DFT results

When MnGeF8 [C2/m] is calculated with r2SCAN+rVV10, the elastic shear modulus is 27 GPa and the elastic modulus (E) is 66 GPa. When LuOF (lutetium oxyfluoride) [P4/nmm, #129] is calculated with r2SCAN, the atomic volume is 12.6 Å³ per atom. When a (001)-oriented surface of lanthanum rhenium osmium silicide (LaReOsSi2) [I-4m2, #119] is calculated with r2SCAN, the E_surf is 1.42 J/m^2. We ran HSE06 on lanthanum gallium niobium oxide (La3Ga5NbO14) [C2, #5] and found that its calculated lowest direct bandgap is 1.94 eV. When a neutral nitrogen monovacancy in cerium zirconium nitride (CeZr5N8) [Pmn21, #31] is calculated with r2SCAN, the change in net spin moment caused by a single vacancy is 1.08 μB. We ran r2SCAN on thorium zirconium nitride (ThZrN2) [R-3m, #166] and found that its mean surface energy of the equilibrium morphology is 1.43 J/m^2, its percentage of total facet area from the dominant form in the equilibrium morphology is 90 %, its flatness of the Wulff construction is 1, its crystal elongation from the Wulff construction is 1.03, its Wulff crystal sphericity is 0.83 and its ΔEf (5 nm particle) is -1.609 eV/atom. We ran r2SCAN on KNaP2 [P212121] and found that its elastic shear modulus is 12 GPa and its elastic modulus (E) is 31 GPa. When ThZnAsN [Pmmn, #59] is calculated with r2SCAN, the magnetic moment per atom is 0.00 μB/atom. We ran r2SCAN+U on LiMg4AlV4O10 [P-1, #2] and found that its elastic shear modulus is 116 GPa and its elastic modulus (E) is 284 GPa. We ran r2SCAN+rVV10 on Bi3O2SeSI [P4nc, #104] and found that its atomic volume is 24.0 Å³ per atom. We ran r2SCAN on intermetallic Ti3Fe2Hg2 [I4/mmm, #139] and found that its bulk modulus K is 106 GPa. We ran r2SCAN+rVV10 on Pt2B [P-3m1] and found that its atomic volume is 13.0 Å³ per atom. We ran r2SCAN on PtSi (platinum silicide) [I4/mcm, #140] and found that its calculated density is 9.32 g/cc, its E_hull (compound itself excluded from the hull) is 277 meV/atom, its atomisation energy per atom is 5.59 eV/atom and its D(EF) is 0.42 per eV per atom. In the lab, PtSi (Pnma) shows a density of 12.4 g/cm³ (300 K). We ran G0W0 from r2SCAN (with r2SCAN's spin-orbit coupling added) on zinc-blende GeSi and found that its calculated lowest direct G₀W₀ quasiparticle gap including SOC is 2.56 eV and its calculated difference between the direct and fundamental band gaps (G0W0+SOC) is 1.36 eV. When CeZnAsN [P4/nmm, #129] is calculated with r2SCAN+rVV10, the atomic volume is 17.6 Å³ per atom. We ran r2SCAN+rVV10 on Cu2ReBr6 [Pnn2] and found that its maximum atomic magnetic moment μ_max is 1.86 μB, its saturation magnetic polarisation Js is 0.00 T and its energy by which FM order is favored over the best competing order is -24 meV per magnetic atom. We ran r2SCAN on tantalum gold carbide (Ta3Au2C2) [P-3m1, #164] and found that its magnetic moment per atom is 0.00 μB/atom. We ran r2SCAN+D4 on a (100)-oriented surface of LiBiO2(OH)2 [P21/c, #14] and found that its E_surf is 0.63 J/m^2. When NiTe2 (nickel ditelluride) [Pnnm, #58] is calculated with r2SCAN, the magnetic moment per atom is 0.00 μB/atom. When intermetallic Y7Co6Al5 [Pmc21, #26] is calculated with r2SCAN, the magnetic moment per atom is 0.00 μB/atom. When PbMo3O6(PO4)2 [P21/m] is calculated with r2SCAN+U, the E_f is -2.13 eV/atom. We ran r2SCAN on molybdenum silicide (Mo3Si5) [P4/mmm, #123] and found that its atomic volume is 13.5 Å³ per atom. We ran r2SCAN on Ba2Sc12Pd10CuSb12S2 [Pmm2, #25] and found that its bulk modulus K is 90 GPa. We ran r2SCAN+U on copper molybdenum oxide (Cu2MoO4) [I-43d, #220] and found that its magnetic moment per atom is 0.00 μB/atom.